{"compound": "Fe5Ga", "space_group": "Cmmm", "system": "+0.8% biaxial strain in the (001) plane", "method": "PBEsol+DMFT", "max. long-lived d moment (PM state) [Bohr magnetons]": 2.251, "maximum short-time (τ = 0) d-shell moment [Bohr magnetons]": 2.578}